Calculated properties

| Formula | Space group | System | Method | Remark | Result |
|---|---|---|---|---|---|
| NiIrMo2Ge2(001) | P-4m2, no. 115 | 6.3 Å film | r²SCAN+rVV10 | - | specific surface energy 1.70 J/m^2 |
| ZnNi5Sc4(110) | P4/mmm, no. 123 | 8.8 Å film | hybrid DFT (HSE06) | doubtful | density of states N(E) averaged over approximately EF ± 0.2 eV 0.393 states/eV per atom |
| Zn3MgS2Se2 | P3m1, no. 156 | Ga-for-Zn substitution (Ga_Zn) (site 4 of 6), 1 in 18 | hybrid DFT (HSE06) | doubtful: it includes the strain energy of another functional's geometry | energy of substitution 1.93 eV |
| BiZnCoLa2 | P4/mmm, no. 123 | neutral Zn-on-Bi antisite (Zn_Bi), 30-atom cell, from the pure elements | DFT (r2SCAN) | - | formation energy E_f 2.30 eV |
| InCuAgMg | F-43m, no. 216 | - | r²SCAN+rVV10 | - | density of states N(E) averaged over approximately EF ± 0.4 eV 0.219 states/eV per atom |
| Sn2CdZnSb4 | I-4, no. 82 | - | MACE-MPA-0 (machine-learned potential) | - | atomic volume 34.1 Å³/atom |
| CrS2 | R3m, no. 160 | 2D sheet, 1 layer | HSE06+D3 | - | CBM effective mass 0.66 m0 |
| ThSi2-type YSi2 | I4_1/amd, no. 141 | Ge-for-Si substitution (Ge_Si), 1 in 20 | DFT (r2SCAN) | - | lattice constant a 3.980 Å; cell length c 14.62 Å; average distance from the impurity site to the 3 nearest atoms 2.443 Å; lattice volume change on a per-atom basis 0.655 % |
| LaFeSi3 | I4mm | neutral Fe vacancy, 25-atom cell | DFT (PBEsol) | - | density of states N(E) averaged over approximately EF ± 0.4 eV 0.433 states/eV per atom |
| BiCs6SbTe6 | R3m, no. 160 | - | TASK | - | harmonic average of the effective mass of holes over crystal directions 1.506 m0 |
| In2BAs3 | P3m1 | neutral As vacancy (site 5 of 6), 48-atom cell, from the pure elements | DFT (r2SCAN) | - | formation energy E_f 1.98 eV |
| HgAg2GeS3Se(010) | Cm, no. 8 | 15.9 Å film | DFT (PBEsol) | - | calculated energy gap 0.73 eV |
| V4NbB6 | Cmmm, no. 65 | Ta-for-vanadium substitution (Ta_V) (site 2 of 2), 1 in 16 | MACE-MPA-0 (machine-learned potential) | - | energy of substitution 0.18 eV |
| Ir3V(0001) | P6_3/mmc, no. 194 | 4.3 Å film | r²SCAN+SOC | - | density of states N(E) averaged over approximately EF ± 0.2 eV 1.171 states/eV per atom |
| Ga2SSe2 | Cm, no. 8 | - | PET-OMat-S+D3(BJ) (machine-learned potential) | without LO-TO splitting | top zone-centre optical mode 320 1/cm |
| ordered CdSe0.8Te0.2 | I-4, no. 82 | neutral vacant Cd site (Va_Cd) (next to 4 Se), 30-atom cell, from the pure elements | SevenNet-0+D3(BJ) (machine-learned potential) | - | formation energy E_f 2.22 eV |
| MgPb3Sn2S6 | P3m1 | P substituting for S (site 6 of 6), 1 in 18 | DFT (r2SCAN) | doubtful: the cells may differ in a second way, such as a distortion that only some of them made, so their differences needn't come from the stated change | lattice constant a 4.070 Å; cell length c 20.75 Å; average distance from the impurity site to the 6 nearest atoms 2.783 Å; lattice volume change on a per-atom basis 1.282 % |
| CrFrSe2 | R3m, no. 160 | As-for-Se substitution (As_Se) (site 1 of 2), 1 in 14 | mBJ | - | total magnetic moment per cell 20 Bohr magnetons; maximum site-projected spin moment 2.902 Bohr magnetons |
| SnSi8C | R3m | (11-20) surface, 7.5 Å film | DFT (PBEsol) | - | mean nearest-neighbor separation 2.209 Å; film thickness (nucleus to nucleus) 7.350 Å; shortest interatomic distance 1.806 Å |
| Fr2SnI4 | I4/mmm | (100) surface, 6.1 Å film | DFT (r2SCAN) | - | ionization potential 4.85 eV |
| AlGa3Sc2N6(100) | C2/m, no. 12 | 13.6 Å film | HISS+SOC | - | calculated direct gap Eg,dir 2.600 eV |
| Sc2AsTe | R-3m | - | hybrid DFT (HSE06) | - | density of states N(E) averaged over approximately EF ± 0.2 eV 0.376 states/eV per atom; average Fermi velocity 5.776 10⁵ m/s |
| Zn2Cd2MgS5(010) | Cm, no. 8 | 7.9 Å film | DFT (r2SCAN) | - | ionization potential 6.39 eV |
| Sn2TaSSe5 | P3m1, no. 156 | neutral vacant Se site (Va_Se) (site 4 of 5), 36-atom cell | r²SCAN+rVV10 | - | density of states N(E) averaged over approximately EF ± 0.4 eV 0.255 states/eV per atom |
| Zr2HfS3Se3 | Cm, no. 8 | - | DFT (LDA) | doubtful: it includes the strain energy of another functional's geometry | enthalpy of formation -1.61 eV per atom |
| AlCoLa2O6 | R-3, no. 148 | - | DFT (r2SCAN) | - | atomic volume 10.9 Å³/atom |
| PtCoIr2Ge4Si4 | P2/m, no. 10 | - | DFT (PBEsol) | - | atomic volume 15.7 Å³/atom |
| B1 PbTe | - | Re-for-Pb substitution (Re_Pb), 6.25% Re | hybrid DFT (HSE06) | - | total magnetic moment per cell 1 Bohr magnetons; maximum site-projected spin moment 0.895 Bohr magnetons |
| Cs2AuAs | Cmcm | - | DFT (LDA) | - | calculated energy gap 0.61 eV |
| macedonite (TiPbO3) | - | C-for-O substitution (C_O) (1-fold site), 1 in 18 | DFT (LDA) | - | calculated ε(lowest unoccupied) − ε(highest occupied) 0.177 eV |
| CaBaSb | P4/nmm, no. 129 | neutral vacant Sb site (Va_Sb), 24-atom cell | optB88-vdW | - | density of states N(E) averaged over approximately EF ± 0.4 eV 1.151 states/eV per atom |
| Fe2BaC2 | I4/mmm, no. 139 | neutral vacant Fe site (Va_Fe), 25-atom cell | DFT (PBEsol) | - | density of states N(E) averaged over approximately EF ± 0.4 eV 0.599 states/eV per atom |